DFT results

Compound & Theory & Remark & Result \\
\hline
film of B3 AlSb (110) on polar orthorhombic ZrO2 (110) & r2SCAN+rVV10 with HSE06 band edges & - & hole barrier from AlSb into ZrO2 4.15 eV; electron barrier from ZrO2 into AlSb 0.20 eV \\
F-43m GaP(110) on P-4m2 InGaP2(112) [zincblende (110)] & r2SCAN+rVV10 with HSE06 band edges & not checked against measurements & hole barrier from GaP into InGaP2 -0.17 eV; electron barrier from InGaP2 into GaP 0.26 eV \\
film of cubic Mg3P2 (100) on tetragonal Si3Ge (110) [diamond structure (100)] & r2SCAN+rVV10 with HSE06 band edges & - & hole barrier from Mg3P2 into Si3Ge -1.45 eV; electron barrier from Si3Ge into Mg3P2 -0.05 eV \\
P21/m HfS3(001) on I41/amd LuVO4(110) & r2SCAN+rVV10 with HSE06 band edges & - & hole barrier from HfS3 into LuVO4 2.13 eV; electron barrier from LuVO4 into HfS3 -0.35 eV \\